DFT results

hydrogen in tungsten with a vacancy concentration of 4 ppm at 480 °C
functional: PBE with harmonic solubility and trapping
log10 of the apparent Sieverts' constant in mol/(m³ Pa^½): -3.28

H in Pd with 1000 ppm vacancies at 130 °C
functional: PBE with harmonic solubility and trapping
log10 of the apparent Sieverts' constant in mol/(m³ Pa^½): 2.14